Computed values

According to EAM (force field), AgPb3 (space group #225) (remark: doubtful: the cell and its end members may not have kept one structure) has an energy of mixing from Pb and Ag in the Im-3m structure of 51.59 meV/atom.

At the EAM (force field) level, Ag3Pb (space group #225) (remark: doubtful: the cell and its end members may not have kept one structure) shows an energy of mixing from Pb and Ag in the Im-3m structure of 30.72 meV/atom.